crystal & symmetry & theory & result \\
\hline
IrPd7Pt4 & #164 & DFT (r2SCAN) & magnitude of the Ir spin magnetic moment with spin-orbit coupling 0.04 μB; net μ_spin (SOC) 1.24 μB per formula unit \\
Bi2CuO3(SO4) & #15 & DFT (r2SCAN) & magnitude of the Cu spin magnetic moment with spin-orbit coupling 0.65 μB \\
MnFeIrSi & #216 & DFT (r2SCAN) & magnitude of the Mn spin magnetic moment with spin-orbit coupling 3.33 μB; magnitude of the Fe spin magnetic moment with spin-orbit coupling 1.63 μB \\
HfFe6Al6 & #71 & DFT (r2SCAN) & magnitude of the Hf spin magnetic moment with spin-orbit coupling 0.18 μB; magnitude of the Fe spin magnetic moment with spin-orbit coupling 2.19 μB; net μ_spin (SOC) 11.94 μB per formula unit \\